At the DFT-r2SCAN level, Zn3CdSe4 (P-43m) shows a ΔE_mix vs. F-43m ZnSe and F-43m CdSe of 14.39 meV atom⁻¹.